DFT results

crystal & space group & case & theory & total releasable H₂ content by weight [%] \\
\hline
Zr₂HIBr₅ & Amm2 & species: H2, start: crystal & optB86b-vdW & 0.14 \\